Computed values

1. cubic manganese (Mn) (space group Fm-3m, #225), under an applied pressure of 6 GPa: r²SCAN (remark: doubtful: it includes the strain energy of another functional's geometry) relative enthalpy ΔH vs. the body-centered cubic structure 106.6 meV per atom